Calculations on the reaction Si-N + HCl → Si-Cl + H-N of one molecule with one Si-N bond in amorphous Si4O5N2 (at one 1.84 Å bond picked for a low product, with the attacked Si bonded to 3 O and 1 N, and the leaving N to 3 Si at angles of 110° and 142° to the bond) with PBE0-D3(BJ) on r²SCAN+rVV10 geometries (remark: not checked against measurements; a learned potential made the glass) yield a relative energy ΔE of the reactant complex (free gas + empty glass = 0) of 1.55 eV.
With r²SCAN on r²SCAN+rVV10 geometries, we obtain for the reaction Ge-Se + HF → Ge-F + H-Se of one molecule with one Ge-Se bond in GeSe in non-crystalline form (one representative reaction site, 2.4 Å bond, target Ge linked to 2 Se and 2 Ge, leaving-group Se linked to 2 Ge at 96° to that bond) (remark: not checked against measurements; a learned potential made the glass) a relative energy ΔE of the reactant complex (free gas + empty glass = 0) of -0.24 eV.